DFT results

When In₂Al₄Te₅Se in Cm is calculated with rev-vdW-DF2, the volume is 31.8 Å³/atom.
We ran HSE06 hybrid DFT on the (111) Ti₃In surface in Pm3̄m (thickness t = 4.7 Å) and found that its density of states within about 0.2 eV of the Fermi level is 1.284 states/eV per atom.
When Hf at the Ti position (site 2 of 2) in Ti₃C₂N in C2/m (site fraction 1/15) is calculated with HSE06 hybrid DFT (remark: doubtful: it includes the strain energy of another functional's geometry), the substitution energy is 0.43 eV.
We ran HSE06 hybrid DFT on Y₃Pt₂AuZn₃ in P6̄2m and found that its theoretical band gap is 0.00 eV.
We ran r2SCAN meta-GGA on Cd at the In position (site 2 of 3) in In₅Ga₂Sb₇ in F222 (Cd doping level: 20%) and found that its lattice constant a is 3.168 Å, its lattice constant b is 8.113 Å, its lattice constant c is 56.99 Å, its mean distance from the doped site to its 6 nearest neighbours is 3.044 Å and its change in volume per atom is -0.976 %.
When pentavanadium octasulfide in C2/m is calculated with AM05, the net moment is 0.42 μB/atom.
We ran r2SCAN meta-GGA on Ta at the Sb position (6-fold site) in Sb₄Te₃ in R3̄m (site fraction 1/16) and found that its lattice constant a is 4.302 Å, its mean distance from the doped site to its 6 nearest neighbours is 2.850 Å and its change in volume per atom is -0.830 %.
When the (001) NiZnAs surface in P4/nmm (thickness t = 5.5 Å) is calculated with SevenNet-l3i5 (machine-learned potential), the surface energy is 0.46 J/m2.
We ran DFT (PBEsol) on Pt₃In₂Sb in Cmcm and found that its energy of formation is -0.51 eV/atom.
When the (101) Sr₃Mg₂ surface in P4/mmm (thickness t = 12.3 Å) is calculated with BLYP, the work function is 2.45 eV.
We ran DFT-LDA on Al₇BSb₈ in Imm2 and found that its mean electron mass is 0.17 m_e.
When ThZrTiO₆ in Cm is calculated with SevenNet-0 (machine-learned potential), the volume is 14.2 Å³/atom.
We ran r2SCAN meta-GGA on the (110) Nb₈Ge surface in Fmmm (thickness t = 8.3 Å) and found that its density of states within about 0.2 eV of the Fermi level is 0.910 states/eV per atom.
We ran DFT (PBEsol) on Fe₂PtAl₃ in P4/mmm and found that its net moment is 0.09 μB/atom.
When Sr₈ZnAg in Cmmm is calculated with HSE06 hybrid DFT, the density of states within about 0.4 eV of the Fermi level is 0.928 states/eV per atom, the shear modulus (Hill average) is 8.25 GPa, the Young's modulus (Hill average) is 20.82 GPa, the Poisson's ratio (Hill average) is 0.262, the longitudinal speed of sound in a polycrystal is 2.848 km/s and the transverse speed of sound in a polycrystal is 1.616 km/s.
When the (100) AgCd₂AlO₄ surface in I4̄2m (thickness t = 12.6 Å) is calculated with DFT (PBEsol), the electron affinity is 6.62 eV.